C12H8AgN5O3 (C2), at 3 GPa / SOGGA11 (remark: doubtful) / hole effective mass (harmonic mean over directions) 4.421 m₀
Cs3Tl2GaO6 (C2/m) / DFT (PBEsol) (remark: doubtful) / hole effective mass (harmonic mean over directions) 1.498 m₀
wurtzstannite CdCu2GeS4 / DFT (r2SCAN) / hole effective mass (harmonic mean over directions) 0.480 m₀
PbCd2S3 (P3m1) / DFT (PBEsol) (remark: doubtful) / hole effective mass (harmonic mean over directions) 1.338 m₀
β-tridymite SiO2 (P6_3/mmc, no. 194), +2.25% shear, axes [11-20] and [0001] / DFT (r2SCAN) (remark: doubtful) / hole effective mass (harmonic mean over directions) 1.472 m₀
ZrSnSi2O8 (I-4), +3% biaxial strain in the (001) plane / DFT (PBEsol) (remark: doubtful) / hole effective mass (harmonic mean over directions) 2.985 m₀
C3H3BrO2 (Cmc2_1, no. 36), at 2 GPa / rVV10 / hole effective mass (harmonic mean over directions) 3.509 m₀ / median optical transition energy 7.597 eV
C2H4N4 (P2_1/c, no. 14), at 1.5 GPa / r²SCAN+D3(BJ) (remark: doubtful) / hole effective mass (harmonic mean over directions) 7.396 m₀
C9H8BrNO2 (P-1, no. 2) / rVV10 / hole effective mass (harmonic mean over directions) 1.494 m₀
GaCdZnLiSe4 (I-4, no. 82), biaxial ε∥ = +0.75%, (110) plane / DFT (PBEsol) / hole effective mass (harmonic mean over directions) 0.339 m₀ / strain energy 0.643 meV/atom / ⟨σ∥⟩ (tension positive) 0.589 GPa
PbB2O3F2 (P31m, no. 157) / DFT (LDA) (remark: doubtful) / hole effective mass (harmonic mean over directions) 1.706 m₀
ScBr2I (C2/m), +2.4% biaxial strain in the (001) plane, other dimensions held / rev-vdW-DF2 / hole effective mass (harmonic mean over directions) 0.753 m₀ / strain energy 4.941 meV/atom / ⟨σ∥⟩ (tension positive) 1.052 GPa
Mn2PbMgTe4 (R3m, no. 160) / HSE12s (remark: not the ground state) / hole effective mass (harmonic mean over directions) 0.398 m₀ / maximum local spin moment 4.769 Bohr magnetons
ScMgNO (Pbcm, no. 57), at 6 GPa / hybrid DFT (HSE06) (remark: doubtful) / hole effective mass (harmonic mean over directions) 0.492 m₀
SnRhZrLi (F-43m, no. 216) / DFT (r2SCAN) (remark: doubtful) / hole effective mass (harmonic mean over directions) 0.906 m₀
AlInZn4O7 (P6_3/mmc, no. 194), -2.4% [1-100] uniaxial strain / DFT (PBEsol) / hole effective mass (harmonic mean over directions) 1.242 m₀ / strain energy 3.273 meV/atom / uniaxial stress σ (positive in tension) -3.280 GPa
AgCuPO3 (Pc, no. 7) / DFT (r2SCAN) / hole effective mass (harmonic mean over directions) 2.102 m₀ / VRH shear modulus G 17.34 GPa / isotropic Young's modulus in the Voigt–Reuss–Hill (VRH) scheme 44.27 GPa / Poisson's ratio (Hill) 0.276 / polycrystalline longitudinal sound velocity 3.472 km/s
TaYO4 (P-4m2, no. 115), at 2.5 GPa / DFT (PBEsol) / hole effective mass (harmonic mean over directions) 1.318 m₀
InGeS3 (C2/m, no. 12) / SOGGA (remark: doubtful) / hole effective mass (harmonic mean over directions) 0.787 m₀
CaSrO4 (C2, no. 5) / AM05 / hole effective mass (harmonic mean over directions) 1.477 m₀ / VRH shear modulus G 40.83 GPa / isotropic Young's modulus in the Voigt–Reuss–Hill (VRH) scheme 105.6 GPa / Poisson's ratio (Hill) 0.293 / polycrystalline longitudinal sound velocity 6.034 km/s
GaAl4NP4 (Imm2, no. 44), -2% [001] uniaxial strain / DFT (LDA) / hole effective mass (harmonic mean over directions) 0.448 m₀
C6H4FNO (P2_1, no. 4) / r²SCAN+D3(BJ) (remark: doubtful) / hole effective mass (harmonic mean over directions) 2.576 m₀
K5CsP2 (P3m1, no. 156), keeping the RbK5P2 lattice / PBEsol+D3(BJ) (remark: doubtful) / hole effective mass (harmonic mean over directions) 1.792 m₀
Li12As2BiP (Imm2, no. 44), -3.6% [010] uniaxial strain / r²SCAN+D4 (remark: doubtful) / hole effective mass (harmonic mean over directions) 0.448 m₀